Computed values

* TlNa<sub>4</sub>I<sub>5</sub> (No. 71), (001) face, t<sub>film</sub> = 11.5 Å: PBEsol E<sub>surf</sub> 0.2 J/m2
* TaMoFe4 (P-3m1), (10-10) surface, 12.1 Å film: r2SCAN (remark: doubtful: it includes the strain energy of another functional's geometry) E<sub>surf</sub> 2.7 J/m2
* rutile-type IrO<sub>2</sub>, (100) face, t<sub>film</sub> = 9.0 Å: MACE-MPA-0 (machine-learned potential) E<sub>surf</sub> 1.7 J/m2
* Fe2C (Pbcm), (010) surface, 7.3 Å film: GAM (remark: doubtful: it includes the strain energy of another functional's geometry) E<sub>surf</sub> 2.7 J/m2
* MgHgI2 (R-3m), (11-20) surface, 8.2 Å film: LDA (remark: doubtful: it includes the strain energy of another functional's geometry) E<sub>surf</sub> 0.2 J/m2
* HfGeO<sub>4</sub> (No. 113), (100) face, t<sub>film</sub> = 11.6 Å: WC (remark: doubtful: it includes the strain energy of another functional's geometry) E<sub>surf</sub> 1.2 J/m2
* Rh2MoO6 (P42/mnm), (001) surface, 13.5 Å film: PET-OMat-S (machine-learned potential) E<sub>surf</sub> 1.5 J/m2
* RhSbO<sub>4</sub> (No. 14), (010) face, t<sub>film</sub> = 6.9 Å: r2SCAN (remark: doubtful: this method may have relaxed the cell to another structure than the given one) E<sub>surf</sub> 1.6 J/m2
* Ta2MoCo9 (P-3m1), (0001) surface, 6.2 Å film: HSE06 (remark: doubtful: it includes the strain energy of another functional's geometry) E<sub>surf</sub> 1.3 J/m2
* Sn<sub>4</sub>AuPt (No. 123), (101) face, t<sub>film</sub> = 15.2 Å: PBEsol E<sub>surf</sub> 0.6 J/m2
* Ga<sub>2</sub>Au<sub>2</sub>ScY (No. 164), (11-20) face, t<sub>film</sub> = 8.8 Å: HISS (remark: doubtful: it includes the strain energy of another functional's geometry) E<sub>surf</sub> 1.6 J/m2
* Rh2CuAl (Fm-3m), (110) surface, 10.4 Å film: PET-MAD-S 1.6 (machine-learned potential) E<sub>surf</sub> 2.2 J/m2
* TaTiB<sub>3</sub> (No. 63), (001) face, t<sub>film</sub> = 6.1 Å: PBEsol E<sub>surf</sub> 4.1 J/m2
* Ga<sub>3</sub>RhCa (No. 107), (100) face, t<sub>film</sub> = 6.3 Å: HSE06 (remark: doubtful: it includes the strain energy of another functional's geometry) E<sub>surf</sub> 1.0 J/m2
* Pd<sub>2</sub>PtLa<sub>2</sub> (No. 71), (001) face, t<sub>film</sub> = 4.0 Å: PBEsol E<sub>surf</sub> 1.6 J/m2
* FeCo4 (I4/m), (110) surface, 13.2 Å film: PBEsol E<sub>surf</sub> 2.9 J/m2